First-principles data

We ran DD-r2SCAN on a lutetium dopant on a hafnium site in monoclinic HfO2 (total magnetic moment 1 μB for q = 0 and 0 μB for q = -1) (remark: the same atoms are lower as another defect; from an extrapolated curve; such values missed their lab check) and found that its energy released on relaxing charge state 0 from the equilibrium geometry of charge state -1 to its own is 1.04 eV and its Huang–Rhys factor S for relaxation in charge state 0 from the geometry of charge state -1 is 32.
We ran DD-r2SCAN on a copper dopant on a silicon site in α-quartz SiO2 (total magnetic moment 4 μB for q = +1 and 3 μB for q = 0) (remark: the same atoms are lower as another defect; such values missed their lab check) and found that its energy released on relaxing charge state +1 from the equilibrium geometry of charge state 0 to its own is 1.58 eV, its Huang–Rhys factor S for relaxation in charge state +1 from the geometry of charge state 0 is 52, its effective mode energy in charge state +1, one-dimensional +1/0 configuration coordinate is 25 meV, its energy released on relaxing charge state 0 from the equilibrium geometry of charge state +1 to its own is 1.15 eV, its Huang–Rhys factor S for relaxation in charge state 0 from the geometry of charge state +1 is 30 and its effective mode energy in charge state 0, one-dimensional +1/0 configuration coordinate is 30 meV.
We ran HISS on an antimony dopant on a silicon site in beta-Si3N4 (P63/m) (net magnetization 1 μB (q = 0), 0 μB (q = -1), metastable geometry for q = -1) (remark: one charge is never the lowest (negative U); such values missed their lab check) and found that its energy released on relaxing charge state 0 from the equilibrium geometry of charge state -1 to its own is 1.19 eV, its Huang–Rhys factor S for relaxation in charge state 0 from the geometry of charge state -1 is 30, its effective mode energy in charge state 0, one-dimensional 0/-1 configuration coordinate is 35 meV, its energy released on relaxing charge state -1 from the equilibrium geometry of charge state 0 to its own is 1.23 eV, its Huang–Rhys factor S for relaxation in charge state -1 from the geometry of charge state 0 is 27 and its effective mode energy in charge state -1, one-dimensional 0/-1 configuration coordinate is 40 meV.
We ran HISS on a vacancy on the silicon sublattice complexed with an oxygen dopant on a carbon site in 4H-SiC (hk configuration, C(h) and Si(k) sites, total magnetic moment 1 μ_B for q = +1 and 2 μ_B for q = 0) (remark: may be a broken-symmetry spin state; such values missed their lab check) and found that its energy released on relaxing charge state +1 from the equilibrium geometry of charge state 0 to its own is 0.38 eV, its Huang–Rhys factor S for relaxation in charge state +1 from the geometry of charge state 0 is 5.5, its effective mode energy in charge state +1, one-dimensional +1/0 configuration coordinate is 61 meV, its energy released on relaxing charge state 0 from the equilibrium geometry of charge state +1 to its own is 0.31 eV, its Huang–Rhys factor S for relaxation in charge state 0 from the geometry of charge state +1 is 4.7 and its effective mode energy in charge state 0, one-dimensional +1/0 configuration coordinate is 56 meV.
When a vacancy on the oxygen sublattice in monoclinic ZrO2 (on O bonded to 4 Zr at 2.21 Å on average, magnetization 0 μB per cell at charge 0 and 1 μB per cell at charge -1) is calculated with DD-r2SCAN (remark: such values missed their lab check), the energy released on relaxing charge state 0 from the equilibrium geometry of charge state -1 to its own is 0.75 eV, the Huang–Rhys factor S for relaxation in charge state 0 from the geometry of charge state -1 is 16, the effective mode energy in charge state 0, one-dimensional 0/-1 configuration coordinate is 38 meV and the effective mode energy in charge state -1, one-dimensional 0/-1 configuration coordinate is 37 meV.
We ran DFT-r2SCAN on a vacancy on the gallium sublattice complexed with a scandium dopant on a gallium site in α-GaN (total magnetic moment 1 μB for q = -2 and 0 μB for q = -3) (remark: such values missed their lab check) and found that its energy released on relaxing charge state -2 from the equilibrium geometry of charge state -3 to its own is 0.35 eV, its Huang–Rhys factor S for relaxation in charge state -2 from the geometry of charge state -3 is 7.9, its effective mode energy in charge state -2, one-dimensional -2/-3 configuration coordinate is 33 meV, its energy released on relaxing charge state -3 from the equilibrium geometry of charge state -2 to its own is 0.52 eV, its Huang–Rhys factor S for relaxation in charge state -3 from the geometry of charge state -2 is 11 and its effective mode energy in charge state -3, one-dimensional -2/-3 configuration coordinate is 39 meV.
We ran DD-r2SCAN on a monovacancy complexed with bismuth on a lattice site in Ge-I (total magnetic moment 1 μB for q = -2 and 0 μB for q = -3) (remark: depends on the cell's size; such values missed their lab check) and found that its energy released on relaxing charge state -2 from the equilibrium geometry of charge state -3 to its own is 0.03 eV, its Huang–Rhys factor S for relaxation in charge state -2 from the geometry of charge state -3 is 3.0, its effective mode energy in charge state -2, one-dimensional -2/-3 configuration coordinate is 11 meV, its energy released on relaxing charge state -3 from the equilibrium geometry of charge state -2 to its own is 0.04 eV, its Huang–Rhys factor S for relaxation in charge state -3 from the geometry of charge state -2 is 3.3 and its effective mode energy in charge state -3, one-dimensional -2/-3 configuration coordinate is 13 meV.
We ran DD-r2SCAN on interstitial N in wurtzite ZnO (P63mc) (net spin 0 μB at charge +3 and 1 μB at charge +2) (remark: the same atoms are lower as another defect; one charge is never the lowest (negative U); such values missed their lab check) and found that its energy released on relaxing charge state +3 from the equilibrium geometry of charge state +2 to its own is 1.51 eV, its Huang–Rhys factor S for relaxation in charge state +3 from the geometry of charge state +2 is 57, its effective mode energy in charge state +3, one-dimensional +3/+2 configuration coordinate is 24 meV, its energy released on relaxing charge state +2 from the equilibrium geometry of charge state +3 to its own is 1.62 eV, its Huang–Rhys factor S for relaxation in charge state +2 from the geometry of charge state +3 is 62 and its effective mode energy in charge state +2, one-dimensional +3/+2 configuration coordinate is 24 meV.